Calculated properties

We ran r2SCAN on Ce<sub>3</sub>As<sub>2</sub>N<sub>2</sub> (C2/m) and found that its electron effective mass along b is 8.2 m_0 and its electron effective mass at 8° from the c axis is 9.9 m_0. We ran r2SCAN on Y<sub>2</sub>Ni<sub>3</sub>PtGa<sub>2</sub> (P3m1) and found that its ratio of absorption cross-section to particle volume for a small sphere suspended in water at wavelengths of 400 to 700 nm is 23 μm²/μm³ and its ratio of absorption cross-section to particle volume for a small sphere suspended in water at wavelengths of 700 to 1350 nm is 6.0 μm²/μm³. When Ni<sub>6</sub>CuGa<sub>5</sub> (Cmmm) is calculated with r2SCAN, the gallium 4p occupation number per atom is 2.5 and the occupied Ga 4p band centre relative to E<sub>F</sub> is -4.63 eV. When Ti<sub>2</sub>Fe<sub>5</sub>AlB<sub>2</sub> (P4/mbm) is calculated with r2SCAN, the DOS at E<sub>F</sub> is 0.60 per eV per atom. When K<sub>4</sub>NdAc<sub>3</sub>S<sub>8</sub> (R-3m) is calculated with r2SCAN+rVV10, the principal EFG component V<sub>zz</sub> at the Ac site is 14.3 ×10²¹ V/m² and the asymmetry parameter η of the Ac EFG tensor is 0.25. When Bi<sub>2</sub>Se<sub>4</sub>Cl<sub>7</sub> (P-1) is calculated with r2SCAN+rVV10 shifted to the HSE06 gap, the refractive index n (λ → ∞) is 2.38, the electronic dielectric constant is 5.68, the refractive index n (λ = 589 nm) is 2.16, the Δn(λ → ∞) is 0.225, the birefringence (λ = 589 nm) is 0.622 and the energy at which direct absorption first reaches 1 per micrometre is 1.64 eV. When tetragonal ZrFePt2 (P4/mmm, No. 123) is calculated with r2SCAN, the theoretical VBM–CBM gap is 0.0 eV. When NiIr (R-3m) is calculated with r2SCAN, the ħω_p (intraband, unscreened) is 7.30 eV, the smallest eigenvalue of the unscreened plasma frequency tensor is 6.10 eV, the energy of the lowest-lying plasmon is 16.50 eV, the −Re(ε)/Im(ε) at a wavelength of 633 nm is 0.58, the opaque-surface solar absorptance α<sub>sol</sub> is 25 % and the VLT (10 nm film) is 15 %. When monoclinic CeCo2Cl8 (C2/c, No. 15) is calculated with r2SCAN+U+rVV10, the net spin moment is 0.0 μB per atom. We ran r2SCAN on TiV<sub>2</sub>Mo<sub>2</sub> (Cmcm) and found that its titanium 3d occupation number per atom is 2.9, its occupied Ti 3d band centre relative to E<sub>F</sub> is -1.59 eV, its vanadium 3d occupation number per atom is 3.9, its occupied V 3d band centre relative to E<sub>F</sub> is -1.42 eV, its molybdenum 4d occupation number per atom is 5.4 and its occupied Mo 4d band centre relative to E<sub>F</sub> is -2.02 eV. We ran r2SCAN shifted to the HSE06 gap on Mg<sub>2</sub>CoH<sub>5</sub> (I4mm) and found that its refractive index n (λ → ∞) is 2.44, its electronic dielectric constant is 5.96, its refractive index n (λ = 589 nm) is 2.67, its Δn(λ → ∞) is 0.303, its birefringence (λ = 589 nm) is 0.494 and its energy at which direct absorption first reaches 1 per micrometre is 2.65 eV. When Ca<sub>2</sub>MgZn<sub>7</sub> (P-4m2) is calculated with r2SCAN, the compression modulus is 56 GPa.